Q: What does DFT-r2SCAN give for trigonal ZrIBr (P31m, No. 157)?
A: The crystal density is 5.27 g/cm³, the energy relative to competing phases is 97 meV per atom and the E_coh is 3.93 eV/atom.

Q: What does r²SCAN+rVV10 give for orthorhombic Ti2CO2 (Pmn2_1, No. 31)?
A: The crystal density is 4.53 g/cm³, the energy relative to competing phases is 81 meV per atom, the E_coh is 7.02 eV/atom and the DOS at EF is 0.07 per eV per atom.